Computed values

PET-OMat-S (machine-learned potential) gives FeCo6Pt7 (space group C2/m) (+3% biaxial strain in the (001) plane, other dimensions held) an E(ε) − E(0) of 30.80 meV atom⁻¹ and a direction-averaged in-plane stress σip (positive for tension) of 11.66 GPa. r2SCAN predicts that tetragonal tungsten(VI) oxide (WO3) (space group P-421m) (sheared by +1.5% between the [110] and [001] axes) has an E(ε) − E(0) of 0.617 meV atom⁻¹ and a shear stress τ of 0.950 GPa. SevenNet-0 (machine-learned potential) predicts that La3Ni2O6 (space group I4/mmm) (+2.4% biaxial strain in the (001) plane) has an E(ε) − E(0) of 9.809 meV atom⁻¹ and a direction-averaged in-plane stress σip (positive for tension) of 4.658 GPa. PET-OMat-S (machine-learned potential) gives Pd4InGa5 (space group Cm) (+2.25% shear strain between [010] and [100]) an E(ε) − E(0) of 0.765 meV atom⁻¹ and a shear stress τ of 0.639 GPa. PBEsol predicts that HgZn4S2Se3 (space group R3m) (-2.4% biaxial strain in the (10-10) plane, other dimensions held) has an E(ε) − E(0) of 13.69 meV atom⁻¹ and a direction-averaged in-plane stress σip (positive for tension) of -4.108 GPa. r2SCAN gives monoclinic AgAl2Cu3Ga2Te8 (space group C2) ((001) biaxial strain, ε∥ = +1.6%, ε⊥ = 0) an E(ε) − E(0) of 5.384 meV atom⁻¹ and a direction-averaged in-plane stress σip (positive for tension) of 1.883 GPa. BEEF-vdW gives TlSe-type indium monotelluride (-2.4% (100) biaxial strain) an E(ε) − E(0) of 5.288 meV atom⁻¹ and a direction-averaged in-plane stress σip (positive for tension) of -1.027 GPa. r2SCAN predicts that hexagonal AlPtZr (space group P-62m) (-3% strain along [1-100], no Poisson relaxation) has an E(ε) − E(0) of 12.29 meV atom⁻¹ and a σ (uniaxial, tension positive) of -7.545 GPa. PET-MAD-S 1.6 (machine-learned potential) predicts that tetragonal Hg2PoTe (space group P4/mmm) (uniaxially strained by +3% along [110]) has an E(ε) − E(0) of 2.956 meV atom⁻¹ and a σ (uniaxial, tension positive) of 0.926 GPa. rev-vdW-DF2 gives Ac4SiGeI4 (space group P2/m) (+2.4% biaxial strain in the (001) plane) an E(ε) − E(0) of 8.247 meV atom⁻¹ and a direction-averaged in-plane stress σip (positive for tension) of 1.334 GPa. PET-OMAD-S (machine-learned potential) gives triclinic Ag3AuCd2O8 (space group P-1) (-1.2% (010) biaxial strain) an E(ε) − E(0) of 1.908 meV atom⁻¹ and a direction-averaged in-plane stress σip (positive for tension) of -2.095 GPa. SevenNet-l3i5+D3(BJ) (machine-learned potential) predicts that inverse perovskite InNTi3 (-2.4% strain along [001], no Poisson relaxation) has an E(ε) − E(0) of 7.211 meV atom⁻¹ and a σ (uniaxial, tension positive) of -6.771 GPa. rev-vdW-DF2 predicts that monoclinic Ge2Sb4SeTe7 (space group Pm) (sheared by +1.12% between the [010] and [001] axes) has an E(ε) − E(0) of 0.274 meV atom⁻¹ and a shear stress τ of 0.252 GPa. r2SCAN predicts that tetragonal Pb4S2SnTe3 (space group I4mm) (+1.6% (001) biaxial strain) has an E(ε) − E(0) of 5.709 meV atom⁻¹ and a direction-averaged in-plane stress σip (positive for tension) of 1.756 GPa. PBEsol gives CsSbTe2 (space group R3m) (+1.2% shear strain between [0001] and [11-20]) an E(ε) − E(0) of 0.300 meV atom⁻¹ and a shear stress τ of 0.210 GPa. LDA gives cubic Al3Fe5 (space group Im-3m) (+1% (001) biaxial strain) an E(ε) − E(0) of 2.280 meV atom⁻¹ and a direction-averaged in-plane stress σip (positive for tension) of 3.300 GPa.